{"formula": "Ga4AlAs3Sb2", "sg": "R3m", "case": "(10-10) in-plane biaxial strain of +1.2%", "xc": "HSE06", "cell volume per atom [A^3/atom]": 25.7}